DFT results

* N on O's site near the interface of amorphous SiO2 on amorphous InGaZnO4, 1.3 Å into the amorphous InGaZnO4 from interface 1: TASK (remark: one site in one model; a metastable level in HSE06; the glass itself may hold the carrier; includes a wider rearrangement of the stack; an unsure charge correction; the same calculation in HSE06 missed its lab check) (+5/+4) charge transition level above the VBM of amorphous InGaZnO<sub>4</sub> 2.02 eV